Simulation summary

crystal	space group	case	functional	remark	log₁₀ D_tr of F in the defect-free crystal at 800 K (uMLIP-MD, value or upper bound) [cm²/s]	base-10 logarithm of the fluorine ionic conductivity (or its upper limit) in the pristine crystal at 800 K from molecular dynamics with a universal interatomic potential [S/cm]
BiZrF7 (bismuth zirconium fluoride)	P21	element: F, temperature: 800, vacancies: 0	PET-MAD, by classical dynamics	an upper limit	-7.38	-2.52
perovskite KZnF3	-	element: F, temperature: 800, vacancies: 0	PET-MAD, by classical dynamics	an upper limit	-8.29	-3.29